Calculated properties

SrN2 [No. 139] was studied in GGA-PBEsol, where its electronic DOS in a window of about ±0.2 eV centered on the Fermi energy equals 0.489 states/eV per atom, its average band velocity magnitude at E_F equals 5.354 10⁵ m/s, its Hill-averaged shear modulus G_H equals 37.91 GPa, its polycrystalline Young's modulus (Hill) equals 98.07 GPa, its elastic constant C11 equals 108.1 GPa and its elastic constant C12 equals 69.05 GPa.
SrMgScPt2 [I-4m2] was studied in r2SCAN+rVV10, where its electronic DOS in a window of about ±0.2 eV centered on the Fermi energy equals 0.433 states/eV per atom.
Within GGA-PBEsol, SnAuAg4 [No. 5] (-3.6% uniaxial strain along [001], other dimensions held) is found to have an electronic DOS in a window of about ±0.2 eV centered on the Fermi energy of 0.265 states/eV per atom and a stress along the uniaxial loading direction (positive for tension) of -7.003 GPa.
kotulskite (PdTe) [P63/mmc] (+2.4% uniaxial strain along [1-100], other dimensions held) was studied in GGA-PBEsol, where its electronic DOS in a window of about ±0.2 eV centered on the Fermi energy equals 0.520 states/eV per atom, its E_strain equals 5.480 meV atom⁻¹ and its stress along the uniaxial loading direction (positive for tension) equals 3.412 GPa.
Within TPSS, ScRh2NiB [P4/mmm] (+3% biaxial strain in the (110) plane, other dimensions held) is found to have an electronic DOS in a window of about ±0.2 eV centered on the Fermi energy of 0.069 states/eV per atom.
NiAs-type PtSn [P63/mmc] (+0.75% biaxial strain in the (0001) plane) was studied in GGA-PBEsol, where its electronic DOS in a window of about ±0.2 eV centered on the Fermi energy equals 0.369 states/eV per atom, its average band velocity magnitude at E_F equals 9.792 10⁵ m/s, its E_strain equals 1.999 meV atom⁻¹ and its average in-plane stress (tensile positive) equals 1.952 GPa.
V3C2N [No. 71] (+1% biaxial strain in the (001) plane) was studied in MS-PBEl, where its electronic DOS in a window of about ±0.2 eV centered on the Fermi energy equals 0.619 states/eV per atom.
TaAgSe3 [No. 63] was studied in LDA, where its electronic DOS in a window of about ±0.2 eV centered on the Fermi energy equals 0.082 states/eV per atom.